Computed values

formula  system  functional  remark  result
amorphous Si3N4 with 4.3 NH2 and 4.3 NH per nm²  reaction [C5H7O2]* + Mo(NtBu)2(NMe2)2 → NMe2* + [C5H7O2]Mo(NtBu)2(NMe2) (Mo(NtBu)2(NMe2)2 = bis(tert-butylimido)bis(dimethylamido)molybdenum) at a full inhibitor layer of acetylacetone (enol) (bound by Hacac + NH2* → C5H7O2* + NH3; 3.4 per nm²), 1.16 nm² cell, gas at 10 Pa  transition-state theory on ωB97M-V//r²SCAN+rVV10  not checked against measurements; from a constrained structure, not a true saddle; its edge-sharing tetrahedra may be unusually reactive; one patch of a glass that a learned potential made; the slab has a lower form; with estimated vibrations  log10 of the reaction probability per collision (250 °C) -53.3
clean W(110)  reaction CoCp2 → C10H9Co* + H* (by C-H scission; CoCp2 = bis(cyclopentadienyl)cobalt), 10 Pa gas pressure, 1.13 nm² cell  transition-state theory on rev-vdW-DF2//r²SCAN+rVV10  this method missed its lab check on sticking probabilities  log10 of the reaction probability per collision (250 °C) 0.0
gas-phase reaction Ru(C2H5)Cp(CO)2 + C6H5OH → Ru(OC6H5)(C2H5)(CO)2 + CpH  second reactant: a molecular model of a phenolic hydroxyl; surface modeled: an oxidised carbon mask, or a resist  transition-state theory with Eckart tunneling on ωB97M-V//ωB97X-D3(BJ)  not checked against measurements; part of the path wasn't followed, so the barrier may be higher  log10 of the reaction probability per collision (100 °C, high-pressure limit) -23.9; log10 of the reaction probability per collision (200 °C, high-pressure limit) -20.3; log10 of the reaction probability per collision (300 °C, high-pressure limit) -17.9; log10 of the reaction probability per collision (400 °C, high-pressure limit) -16.3
gas-phase oxidative addition Rh(C2H4)Cp + CH3OH → RhH(C2H4)(CH3O)Cp  -  transition-state theory with Eckart tunneling on ωB97M-V//ωB97X-D3(BJ)  this method missed its lab check on rates; may be far slower at low pressure  log10 of the reaction probability per collision (100 °C, high-pressure limit) -9.2; log10 of the reaction probability per collision (200 °C, high-pressure limit) -8.4; log10 of the reaction probability per collision (300 °C, high-pressure limit) -7.9; log10 of the reaction probability per collision (400 °C, high-pressure limit) -7.5
gas-phase reaction Si(CH3)3(N(CH3)2) + Si(OH)2(OSiH3)2 → Si(CH3)3(OSi(OH)(OSiH3)2) + HN(CH3)2  second reactant: a molecular model of a geminal silanol; surface modeled: silica  transition-state theory with Eckart tunneling on ωB97M-V//ωB97X-D3(BJ)  not checked against measurements  log10 of the reaction probability per collision (100 °C, high-pressure limit) -11.6; log10 of the reaction probability per collision (200 °C, high-pressure limit) -11.0; log10 of the reaction probability per collision (300 °C, high-pressure limit) -10.5; log10 of the reaction probability per collision (400 °C, high-pressure limit) -10.2
formation of MoH(NH₂)Br₄ from MoBr₄ and NH₃ by gas-phase oxidative addition  -  transition-state theory with Eckart tunneling on ωB97M-V//ωB97X-D3(BJ)  this method missed its lab check on rates; needs a change of spin, so may be far slower; may be far slower at low pressure  log10 of the reaction probability per collision (100 °C, singlet path, high-pressure limit) -29.0; log10 of the reaction probability per collision (200 °C, singlet path, high-pressure limit) -23.8; log10 of the reaction probability per collision (300 °C, singlet path, high-pressure limit) -20.4; log10 of the reaction probability per collision (400 °C, singlet path, high-pressure limit) -17.9
gas-phase ligand exchange Rh(CH2CHCHCH2)Cp + AlCl3 → Rh(CH2CHCHCH2)Cl + AlCpCl2  -  transition-state theory with Eckart tunneling on ωB97M-V//ωB97X-D3(BJ)  not checked against measurements; in ωB97M-V at 300 °C it's limited by the products' separation, so only an upper bound; overstated, as the saddle lies below the reactants  log10 of the reaction probability per collision (100 °C, high-pressure limit) -19.1; log10 of the reaction probability per collision (200 °C, high-pressure limit) -14.8; log10 of the reaction probability per collision (300 °C, high-pressure limit) -11.9; log10 of the reaction probability per collision (400 °C, high-pressure limit) -10.0
gas-phase conversion of SiH₂Cl₂ to SiHCl₂NHC(CH₃)₃ via protonolysis by (CH₃)₃CNH₂ with release of H₂  -  transition-state theory with Eckart tunneling on ωB97M-V//ωB97X-D3(BJ)  this method missed its lab check on rates  log10 of the reaction probability per collision (100 °C, high-pressure limit) -23.4; log10 of the reaction probability per collision (200 °C, high-pressure limit) -19.9; log10 of the reaction probability per collision (300 °C, high-pressure limit) -17.5; log10 of the reaction probability per collision (400 °C, high-pressure limit) -15.8
amorphous TiO₂ with 4.1 OH per 100 Å² of surface  reaction [C2H5O]* + Hf(NMe2)4 → NMe2* + [C2H5O]Hf(NMe2)3 (Hf(NMe2)4 = tetrakis(dimethylamido)hafnium) at a full inhibitor layer of ethanol (bound by EtOH + OH* → C2H5O* + H2O; 4.1 per nm²), 10 Pa gas pressure, 1.46 nm² cell  transition-state theory on optB88-vdW//r²SCAN+rVV10  not checked against measurements; no saddle was found; one patch of a glass that a learned potential made; the products lie above the transition state; with estimated vibrations  log10 of the reaction probability per collision (250 °C) -0.4
amorphous SiO₂ with 4.1 OH per 100 Å² of surface  reaction Ru(PhEt)(Et-chd) → Ru(PhEt)* + Et-chd (with further changes of bonds; Ru(PhEt)(Et-chd) = (1-ethyl-1,4-cyclohexadiene)(ethylbenzene)ruthenium), 10 Pa gas pressure, 1.45 nm² cell  transition-state theory on ωB97M-V//r²SCAN+rVV10  r2SCAN+rVV10 missed its lab check on sticking probabilities; a higher saddle may lie on the way; a lower path may exist; one patch of a glass that a learned potential made; other bonds change too; the products lie above the transition state; the slab has a lower form  log10 of the reaction probability per collision (250 °C) -9.8
gas-phase reaction Ru(chd)(CO)2 + B(OH)(OSiH3)2 → RuH(OB(OSiH3)2)(chd)(CO)2  second reactant: a molecular model of boron's hydroxyl; surface modeled: silica; chd: 1,3-cyclohexadiene  transition-state theory with Eckart tunneling on ωB97M-V//ωB97X-D3(BJ)  not checked against measurements  log10 of the reaction probability per collision (100 °C, high-pressure limit) -16.3; log10 of the reaction probability per collision (200 °C, high-pressure limit) -14.4; log10 of the reaction probability per collision (300 °C, high-pressure limit) -13.1; log10 of the reaction probability per collision (400 °C, high-pressure limit) -12.1
bare TiN(100) surface  reaction [C4H9O3P]H* + MoF6 → [C4H9O3P]MoF5* + HF at a full inhibitor layer of butylphosphonic acid (bound by BuPO3H2 → PC4H10O3* + ½ H2; 5.6 per nm²), less one molecule per cell,, 10 Pa gas pressure, 1.78 nm² cell  transition-state theory on r²SCAN+rVV10  not checked against measurements; from a constrained structure, not a true saddle; the top may be a constrained point on the way into the layer; with estimated vibrations  log10 of the reaction probability per collision (400 °C) 0.0
gas-phase ligand exchange SiH3N(CH3)2 + Al(CH3)3 → SiH3CH3 + Al(N(CH3)2)(CH3)2  -  transition-state theory with Eckart tunneling on ωB97M-V//ωB97X-D3(BJ)  not checked against measurements; overstated, as the saddle lies below the reactants  log10 of the reaction probability per collision (100 °C, high-pressure limit) -8.6; log10 of the reaction probability per collision (200 °C, high-pressure limit) -8.3; log10 of the reaction probability per collision (300 °C, high-pressure limit) -8.0; log10 of the reaction probability per collision (400 °C, high-pressure limit) -7.8
gas-phase ligand exchange Pt(CH3)3Cp + AlH3 → PtH(CH3)3 + AlH2Cp  -  transition-state theory with Eckart tunneling on ωB97M-V//ωB97X-D3(BJ)  not checked against measurements; one step's saddle wasn't found in DFT; the pair may be trapped as a complex  log10 of the reaction probability per collision (100 °C, high-pressure limit) -10.5; log10 of the reaction probability per collision (200 °C, high-pressure limit) -7.9; log10 of the reaction probability per collision (300 °C, high-pressure limit) -6.6; log10 of the reaction probability per collision (400 °C, high-pressure limit) -6.2
Ru(0001), with a quarter layer of O in hcp hollows (2×2)  reaction MoO2Cl2 → MoO2Cl* + Cl*, 1.01 nm² cell, gas at 10 Pa  transition-state theory on optB88-vdW//r²SCAN+rVV10  r2SCAN+rVV10 missed its lab check on sticking probabilities; an upper limit; no saddle was found  log10 of the reaction probability per collision (250 °C) 0.0
Ir(Me-amd)(CO)₂ + SiH₄ → IrH(Me-amd)(SiH₃)(CO)₂ (oxidative addition, gas phase)  Me-amd: N,N'-dimethylacetamidinate  transition-state theory with Eckart tunneling on ωB97M-V//ωB97X-D3(BJ)  this method missed its lab check on rates; may be far slower at low pressure  log10 of the reaction probability per collision (100 °C, high-pressure limit) -11.1; log10 of the reaction probability per collision (200 °C, high-pressure limit) -9.7; log10 of the reaction probability per collision (300 °C, high-pressure limit) -8.8; log10 of the reaction probability per collision (400 °C, high-pressure limit) -8.2
gas-phase ligand exchange InCp + Al(CH3)3 → In(CH3) + Al(CH3)2Cp  -  transition-state theory with Eckart tunneling on ωB97M-V//ωB97X-D3(BJ)  not checked against measurements; a lower saddle may exist  log10 of the reaction probability per collision (100 °C, high-pressure limit) -17.5; log10 of the reaction probability per collision (200 °C, high-pressure limit) -14.8; log10 of the reaction probability per collision (300 °C, high-pressure limit) -13.1; log10 of the reaction probability per collision (400 °C, high-pressure limit) -11.8
the gas-phase abstraction SiH(CH3)3 + H → Si(CH3)3 + H2  -  transition-state theory with Eckart tunneling on ωB97M-V//ωB97X-D3(BJ)  a lower saddle may exist  log10 of the reaction probability per collision (100 °C, high-pressure limit) -3.5; log10 of the reaction probability per collision (200 °C, high-pressure limit) -3.1; log10 of the reaction probability per collision (300 °C, high-pressure limit) -2.9; log10 of the reaction probability per collision (400 °C, high-pressure limit) -2.7
gas-phase reaction HF + Si(NH2)4 → NH3 + SiF(NH2)3  second reactant: a molecular model of an amino group; surface modeled: silicon nitride  transition-state theory with Eckart tunneling on ωB97M-V//ωB97X-D3(BJ)  not checked against measurements; part of the path wasn't followed, so the barrier may be higher; overstated, as the saddle lies below the reactants  log10 of the reaction probability per collision (100 °C, high-pressure limit) -4.5; log10 of the reaction probability per collision (200 °C, high-pressure limit) -4.4; log10 of the reaction probability per collision (300 °C, high-pressure limit) -4.4; log10 of the reaction probability per collision (400 °C, high-pressure limit) -4.3
Si(100)-p(2×2) (bare surface, buckled dimers)  reaction SnCl4 → SnCl3* + Cl*, 10 Pa gas pressure, 1.18 nm² cell  transition-state theory on rev-vdW-DF2//r²SCAN+rVV10  this method missed its lab check on sticking probabilities; a lower, reacted state exists; an upper limit; no saddle was found  log10 of the reaction probability per collision (250 °C) 0.0
gas-phase ligand exchange Rh(C2H4)2Cp + Al(CH3)3 → Rh(C2H4)2(CH3) + Al(CH3)2Cp  -  transition-state theory with Eckart tunneling on ωB97M-V//ωB97X-D3(BJ)  not checked against measurements  log10 of the reaction probability per collision (100 °C, high-pressure limit) -19.1; log10 of the reaction probability per collision (200 °C, high-pressure limit) -16.6; log10 of the reaction probability per collision (300 °C, high-pressure limit) -14.9; log10 of the reaction probability per collision (400 °C, high-pressure limit) -13.7
amorphous WO₃ slab with a surface OH density of 4.1 per nm², modeling the native oxide on tungsten  reaction Mo(C6H6)2 → Mo(C6H6)* + C6H6, 10 Pa gas pressure, 1.46 nm² cell  transition-state theory on HSE06-D3(BJ)//r²SCAN+rVV10  r2SCAN+rVV10 missed its lab check on sticking probabilities; a lower path may exist; a structure isn't fully relaxed; an upper limit; from a constrained structure, not a true saddle; its electronic state is in doubt; may be too low, as electrons probably enter the slab's coarsely sampled conduction band; one patch of a glass that a learned potential made; with estimated vibrations  log10 of the reaction probability per collision (250 °C) -5.7
gas-phase formation of Nb(SiCl₃)F₄ and SiCl₃F from NbF₅ and Si₂Cl₆ by silylation  -  transition-state theory with Eckart tunneling on ωB97M-V//ωB97X-D3(BJ)  not checked against measurements  log10 of the reaction probability per collision (100 °C, high-pressure limit) -23.1; log10 of the reaction probability per collision (200 °C, high-pressure limit) -19.5; log10 of the reaction probability per collision (300 °C, high-pressure limit) -17.1; log10 of the reaction probability per collision (400 °C, high-pressure limit) -15.3
amorphous HfO₂ with 6.7 OH per 100 Å² of surface  reaction OH* + Hthd → thd* + H2O (Hthd = 2,2,6,6-tetramethyl-3,5-heptanedione (enol)), 10 Pa gas pressure, 2.39 nm² cell  transition-state theory on optB88-vdW//r²SCAN+rVV10  r2SCAN+rVV10 missed its lab check on sticking probabilities; no saddle was found; one patch of a glass that a learned potential made; with estimated vibrations  log10 of the reaction probability per collision (250 °C) 0.0
hydroxylated m-ZrO₂(1̄11) surface (4.5 bridging OH/nm²)  reaction [C4H9S]* + MoO2Cl2 → Cl* + [C4H9S]MoO2Cl at a full inhibitor layer of butanethiol (bound by BuSH + OH* → C4H9S* + H2O; 3.0 per nm²), less one molecule per cell,, 10 Pa gas pressure, 1.33 nm² cell  transition-state theory on HSE06-D3(BJ)//r²SCAN+rVV10  not checked against measurements; no saddle was found; the products lie above the transition state; with estimated vibrations  log10 of the reaction probability per collision (400 °C) -0.2
the gas-phase ligand exchange SiH(CH3)3 + AlCl3 → SiHCl(CH3)2 + Al(CH3)Cl2  -  transition-state theory with Eckart tunneling on ωB97M-V//ωB97X-D3(BJ)  not checked against measurements  log10 of the reaction probability per collision (100 °C, high-pressure limit) -20.0; log10 of the reaction probability per collision (200 °C, high-pressure limit) -16.9; log10 of the reaction probability per collision (300 °C, high-pressure limit) -14.9; log10 of the reaction probability per collision (400 °C, high-pressure limit) -13.5
the gas-phase reaction Mo(CO)5 + SiH3NHSiH3 → MoH(N(SiH3)2)(CO)5  second reactant: a molecular model of an imide bridge; surface modeled: silicon nitride  transition-state theory with Eckart tunneling on ωB97M-V//ωB97X-D3(BJ)  not checked against measurements  log10 of the reaction probability per collision (100 °C, high-pressure limit) -17.0; log10 of the reaction probability per collision (200 °C, high-pressure limit) -14.7; log10 of the reaction probability per collision (300 °C, high-pressure limit) -13.2; log10 of the reaction probability per collision (400 °C, high-pressure limit) -12.1
gas-phase conversion of SiH(CH₃)₃ to SiI(CH₃)₃ via protonolysis by HI with release of H₂  -  transition-state theory with Eckart tunneling on ωB97M-V//ωB97X-D3(BJ)  this method missed its lab check on rates  log10 of the reaction probability per collision (100 °C, high-pressure limit) -20.8; log10 of the reaction probability per collision (200 °C, high-pressure limit) -17.2; log10 of the reaction probability per collision (300 °C, high-pressure limit) -14.8; log10 of the reaction probability per collision (400 °C, high-pressure limit) -13.1
the gas-phase reaction Mo(CO)5 + Si(NH2)4 → MoH(NHSi(NH2)3)(CO)5  second reactant: a molecular model of an amino group; surface modeled: silicon nitride  transition-state theory with Eckart tunneling on ωB97M-V//ωB97X-D3(BJ)  not checked against measurements; the pair has a much lower bound form, so the molecule may stay on the site instead  log10 of the reaction probability per collision (100 °C, high-pressure limit) -17.6; log10 of the reaction probability per collision (200 °C, high-pressure limit) -15.1; log10 of the reaction probability per collision (300 °C, high-pressure limit) -13.4; log10 of the reaction probability per collision (400 °C, high-pressure limit) -12.1
gas-phase conversion of IrF₆ to Ir(NH₂NH)F₅ via protonolysis by N₂H₄ with release of HF  -  transition-state theory with Eckart tunneling on ωB97M-V//ωB97X-D3(BJ)  this method missed its lab check on rates; in ωB97M-V at 300 °C it's limited by collisions, so only an upper bound; spin-contaminated; one step's saddle wasn't found in DFT; needs a change of spin, so may be far slower; overstated, as the saddle lies below the reactants; strong spin-orbit coupling is left out  log10 of the reaction probability per collision (100 °C, doublet path, high-pressure limit) 0.0; log10 of the reaction probability per collision (200 °C, doublet path, high-pressure limit) 0.0; log10 of the reaction probability per collision (300 °C, doublet path, high-pressure limit) 0.0; log10 of the reaction probability per collision (400 °C, doublet path, high-pressure limit) 0.0
formation of RuH₂(CH₂CHCH₂)₂ from Ru(CH₂CHCH₂)₂ and H₂ by gas-phase oxidative addition  -  transition-state theory with Eckart tunneling on ωB97M-V//ωB97X-D3(BJ)  this method missed its lab check on rates; in ωB97M-V at 300 °C it's limited by collisions, so only an upper bound; overstated, as the saddle lies below the reactants; may be far slower at low pressure  log10 of the reaction probability per collision (100 °C, high-pressure limit) 0.0; log10 of the reaction probability per collision (200 °C, high-pressure limit) 0.0; log10 of the reaction probability per collision (300 °C, high-pressure limit) 0.0; log10 of the reaction probability per collision (400 °C, high-pressure limit) 0.0
the gas-phase protolysis MoCl5 + H2O2 → Mo(OOH)Cl4 + HCl  -  transition-state theory with Eckart tunneling on ωB97M-V//ωB97X-D3(BJ)  this method missed its lab check on rates  log10 of the reaction probability per collision (100 °C, high-pressure limit) -8.3; log10 of the reaction probability per collision (200 °C, high-pressure limit) -7.7; log10 of the reaction probability per collision (300 °C, high-pressure limit) -7.3; log10 of the reaction probability per collision (400 °C, high-pressure limit) -6.9